Simulation summary

Within HSE06 (partly with r²SCAN force constants) + T-matrix and Boltzmann transport, an Al_C center in 4H-silicon carbide (4H, Al displaced from the h C lattice site like an interstitial adjacent to a vacancy, +3 charge state, 2 unpaired electrons, no free-carrier scattering, directional average) (remark: the same calculation in r2SCAN missed its lab check on dopants that give free carriers; the defect's scattering is probably a little low; leaves out scattering by the defect's spin or reorientation; from a small supercell, whose images affect the defect strongly) is found to have a phononic thermal conductivity at room temperature with 1 × 10¹⁷ defects per cubic centimeter of 468 W/(m·K), a phonon thermal conductivity at room temperature and a defect density of 1 × 10¹⁸ cm⁻³ of 440 W/(m·K), a κ_lat(300 K) at a defect concentration of 1×10¹⁹ cm⁻³ of 328 W/(m·K) and a lattice thermal conductivity at room temperature for a defect concentration of 1 × 10²⁰ cm⁻³ of 166 W/(m·K).